Compound & Case & Theory & Remark & Binding energy of occupied level 1, counted from the highest, with levels of like energy grouped [eV] & Binding energy of occupied level 2, counted from the highest, with levels of like energy grouped [eV] & Binding energy of occupied level 3, counted from the highest, with levels of like energy grouped [eV] & Binding energy of occupied level 4, counted from the highest, with levels of like energy grouped [eV] & Binding energy of occupied level 5, counted from the highest, with levels of like energy grouped [eV] & Binding energy of occupied level 6, counted from the highest, with levels of like energy grouped [eV] \\
\hline
gaseous PdOCl & name: chlorooxopalladium & G0W0@ωB97X-D3(BJ)//ωB97X-D3(BJ) & not checked against measurements & 10.9 & 11.0 & 11.1 & 11.9 & 12.2 & 12.7 \\
gaseous RuCl2Br2 & name: dibromodichlororuthenium & G0W0@ωB97X-D3(BJ)//ωB97X-D3(BJ) & not checked against measurements & 9.6 & 11.0 & 11.3 & 11.4 & 12.3 & 12.5 \\
gaseous Fe(cod) & name: (1,5-cyclooctadiene)iron & G0W0@ωB97X-D3(BJ)//ωB97X-D3(BJ) & not checked against measurements; spin-contaminated & 5.8 & 6.1 & 6.8 & 6.9 & 7.8 & 8.7 \\
gaseous Fe(C2H4)(CO)3 & name: tricarbonyl(ethylene)iron & G0W0@ωB97X-D3(BJ)//ωB97X-D3(BJ) & not checked against measurements; a ground state's spin is unsure & 7.3 & 7.5 & 7.7 & 8.0 & 8.0 & 8.4 \\